First-principles data

[HSE06+rVV10 on r2SCAN+rVV10 geometries] one Ru atom on free-standing pristine monolayer 1H-WS2, where it lands, in a periodic sheet of 81 atoms: highest filled level relative to the vacuum (on the atom's side) = -5.26 eV, lowest empty level relative to the vacuum (on the atom's side) = -3.90 eV
[r2SCAN+rVV10] single Ga atom on freestanding 1H-MoS2 monolayer with an S divacancy formed by removing the top and bottom S atoms of one column, where it lands, in a periodic sheet of 79 atoms: highest filled level relative to the vacuum (on the atom's side) = -5.29 eV, lowest empty level relative to the vacuum (on the atom's side) = -4.73 eV
[HSE06+rVV10 on r2SCAN+rVV10 geometries] single In atom on freestanding 1H-MoSe2 monolayer with an Se divacancy formed by removing the top and bottom Se atoms of one column, where it lands, in a periodic sheet of 79 atoms: highest filled level relative to the vacuum (on the atom's side) = -5.26 eV, lowest empty level relative to the vacuum (on the atom's side) = -4.15 eV
[HSE06+rVV10 on r2SCAN+rVV10 geometries] Ta adatom on a free-standing GaS monolayer containing a single top-layer S vacancy, where it lands from above, in a periodic sheet of 63 atoms: highest filled level relative to the vacuum (on the atom's side) = -5.70 eV, lowest empty level relative to the vacuum (on the atom's side) = -3.79 eV
[r2SCAN+rVV10] one Cr atom on free-standing monolayer 1H-MoTe2 with one Mo vacancy, where it lands, in a periodic sheet of 62 atoms: highest filled level relative to the vacuum (on the atom's side) = -4.64 eV, lowest empty level relative to the vacuum (on the atom's side) = -4.18 eV
[HSE06+rVV10 on r2SCAN+rVV10 geometries] one Sn atom on free-standing monolayer 1H-MoS2 with a 21.8° tilt boundary of pentagons and heptagons, with S-S bonds, where it lands, in a periodic sheet of 120 atoms (remark: the cell has a second, opposite boundary; the spin state depends on the k-mesh): highest filled level relative to the vacuum (on the atom's side) = -5.50 eV, lowest empty level relative to the vacuum (on the atom's side) = -5.10 eV
[HSE06+rVV10 on r2SCAN+rVV10 geometries] isolated Fe atom on substrate-free 1H-MoS2 single layer with a same-side S vacancy pair on nearest-neighbour sites of the upper face, where it lands from above, in a periodic sheet of 79 atoms: highest filled level relative to the vacuum (on the atom's side) = -5.55 eV, lowest empty level relative to the vacuum (on the atom's side) = -4.63 eV
[r2SCAN+rVV10] Sb adatom on a free-standing GaSe monolayer containing a single top-layer Se vacancy, where it lands from above, in a periodic sheet of 63 atoms: highest filled level relative to the vacuum (on the atom's side) = -5.88 eV, lowest empty level relative to the vacuum (on the atom's side) = -5.25 eV
[HSE06+rVV10 on r2SCAN+rVV10 geometries] one Mg atom on free-standing monolayer 1T-PtSe2 with two Se vacancies, one in each face and as close as they can be, where it lands, in a periodic sheet of 46 atoms: highest filled level relative to the vacuum (on the atom's side) = -5.46 eV, lowest empty level relative to the vacuum (on the atom's side) = -4.51 eV
[r2SCAN+rVV10] one Zr atom on free-standing monolayer 1H-MoS2 with a vacancy of one Mo and all its six S neighbours, where it lands, in a periodic sheet of 74 atoms: highest filled level relative to the vacuum (on the atom's side) = -5.74 eV, lowest empty level relative to the vacuum (on the atom's side) = -5.59 eV
[HSE06+rVV10 on r2SCAN+rVV10 geometries] one Cu atom on free-standing pristine monolayer 1H-MoS2, where it lands, in a periodic sheet of 81 atoms: highest filled level relative to the vacuum (on the atom's side) = -4.53 eV, lowest empty level relative to the vacuum (on the atom's side) = -4.06 eV
[r2SCAN+rVV10] individual Zn atom on a free-standing 1H-MoS2 monolayer in which O occupies one S site of the upper S plane, where it lands from above, in a periodic sheet of 81 atoms: highest filled level relative to the vacuum (on the atom's side) = -5.62 eV, lowest empty level relative to the vacuum (on the atom's side) = -4.50 eV
[HSE06+rVV10 on r2SCAN+rVV10 geometries] one Sn atom on substrate-free monolayer 1H-WS2 with one vacant W site, where it lands, in a periodic sheet of 80 atoms: highest filled level relative to the vacuum (on the atom's side) = -5.47 eV, lowest empty level relative to the vacuum (on the atom's side) = -4.67 eV
[r2SCAN+rVV10] one Zn atom on a free-standing 1H-WS2 sheet with a WS3 vacancy complex cut from the top side, three S neighbours of the missing W being absent, where it lands from above, in a periodic sheet of 77 atoms: highest filled level relative to the vacuum (on the atom's side) = -5.73 eV, lowest empty level relative to the vacuum (on the atom's side) = -5.08 eV
[HSE06+rVV10 on r2SCAN+rVV10 geometries] one Ru atom on substrate-free monolayer 1H-WSe2 with one vacant W site, where it lands from above, in a periodic sheet of 80 atoms: highest filled level relative to the vacuum (on the atom's side) = -5.12 eV, lowest empty level relative to the vacuum (on the atom's side) = -4.43 eV
[r2SCAN+rVV10] single Cs atom on freestanding 1H-WSe2 monolayer with an Se divacancy formed by removing the top and bottom Se atoms of one column, where it lands, in a periodic sheet of 79 atoms: highest filled level relative to the vacuum (on the atom's side) = -3.80 eV, lowest empty level relative to the vacuum (on the atom's side) = -3.37 eV
[r2SCAN+rVV10] single Zr atom on defective monolayer h-BN (divacancy, free-standing), where it lands, in a periodic sheet of 70 atoms: highest filled level relative to the vacuum (on the atom's side) = -3.48 eV, lowest empty level relative to the vacuum (on the atom's side) = -2.54 eV
[r2SCAN+rVV10] single Rh adatom on a free-standing pristine InSe monolayer, where it lands, in a periodic sheet of 64 atoms: highest filled level relative to the vacuum (on the atom's side) = -5.76 eV, lowest empty level relative to the vacuum (on the atom's side) = -4.74 eV
[HSE06+rVV10 on r2SCAN+rVV10 geometries] one Li atom on substrate-free monolayer 1H-MoSe2 with one vacant Mo site, where it lands, in a periodic sheet of 80 atoms: highest filled level relative to the vacuum (on the atom's side) = -5.61 eV, lowest empty level relative to the vacuum (on the atom's side) = -4.94 eV
[HSE06+rVV10 on r2SCAN+rVV10 geometries] one Ti atom on an ideal, vacancy-free hexagonal bilayer SiO2 film (free-standing), where it lands, in a periodic sheet of 84 atoms: highest filled level relative to the vacuum (on the atom's side) = -3.41 eV, lowest empty level relative to the vacuum (on the atom's side) = -2.54 eV
[HSE06+rVV10 on r2SCAN+rVV10 geometries] isolated Bi atom on substrate-free 1H-WS2 single layer with a same-side S vacancy pair on nearest-neighbour sites of the upper face, where it lands from above, in a periodic sheet of 79 atoms: highest filled level relative to the vacuum (on the atom's side) = -5.87 eV, lowest empty level relative to the vacuum (on the atom's side) = -5.13 eV
[r2SCAN+rVV10] single Pd atom on freestanding monolayer 1H-MoS2 with a top-and-bottom S pair both substituted by O, where it lands, in a periodic sheet of 81 atoms: highest filled level relative to the vacuum (on the atom's side) = -5.68 eV, lowest empty level relative to the vacuum (on the atom's side) = -4.28 eV
[HSE06+rVV10 on r2SCAN+rVV10 geometries] one Ag atom on free-standing monolayer 1H-MoS2 with one S vacancy in the top face, under 4% biaxial tensile strain, where it lands from above, in a periodic sheet of 80 atoms: highest filled level relative to the vacuum (on the atom's side) = -5.83 eV, lowest empty level relative to the vacuum (on the atom's side) = -4.94 eV
[r2SCAN+rVV10] one Hf atom on free-standing pristine monolayer 1T-PtS2, where it lands, in a periodic sheet of 48 atoms: highest filled level relative to the vacuum (on the atom's side) = -5.28 eV, lowest empty level relative to the vacuum (on the atom's side) = -4.63 eV
[HSE06+rVV10 on r2SCAN+rVV10 geometries] free-standing pristine monolayer 1T-PtS2: highest filled level relative to the vacuum = -7.11 eV, lowest empty level relative to the vacuum = -4.36 eV
[r2SCAN+rVV10] one Fe atom on free-standing monolayer InSe with one Se vacancy in the upper face, where it lands from above, in a periodic sheet of 63 atoms: highest filled level relative to the vacuum (on the atom's side) = -5.43 eV, lowest empty level relative to the vacuum (on the atom's side) = -4.60 eV
[HSE06+rVV10 on r2SCAN+rVV10 geometries] lone iridium (Ir) atom on free-standing pristine monolayer h-BN, lattice stretched 4% in both in-plane directions, where it lands, in a periodic sheet of 72 atoms: highest filled level relative to the vacuum (on the atom's side) = -5.49 eV, lowest empty level relative to the vacuum (on the atom's side) = -3.24 eV
[HSE06+rVV10 on r2SCAN+rVV10 geometries] one Zn atom on free-standing monolayer h-BN with a four-atom hole (one N and its three neighbours) whose 6 rim atoms each carry one H, where it lands, in a periodic sheet of 74 atoms: highest filled level relative to the vacuum (on the atom's side) = -6.41 eV, lowest empty level relative to the vacuum (on the atom's side) = -1.44 eV
[HSE06+rVV10 on r2SCAN+rVV10 geometries] free-standing monolayer 1H-MoS2 with one S vacancy in the upper face, at 4% biaxial tension, in a periodic sheet of 80 atoms: highest filled level relative to the vacuum (upper face) = -6.14 eV, lowest empty level relative to the vacuum (upper face) = -5.00 eV
[HSE06+rVV10 on r2SCAN+rVV10 geometries] free-standing pristine monolayer 1T-HfS2: highest filled level relative to the vacuum = -7.04 eV, lowest empty level relative to the vacuum = -4.94 eV
[r2SCAN+rVV10] isolated Cr atom on free-standing monolayer h-BN with a four-atom hole (one N and its 3 neighbours) passivated by one H on each of its 6 rim atoms, where it lands, in a periodic sheet of 74 atoms: highest filled level relative to the vacuum (on the atom's side) = -4.05 eV, lowest empty level relative to the vacuum (on the atom's side) = -1.73 eV
[HSE06+rVV10 on r2SCAN+rVV10 geometries] Co single atom on pristine 1H-phase MoTe2 monolayer, free-standing, where it lands, in a periodic sheet of 63 atoms: highest filled level relative to the vacuum (on the atom's side) = -4.29 eV, lowest empty level relative to the vacuum (on the atom's side) = -3.68 eV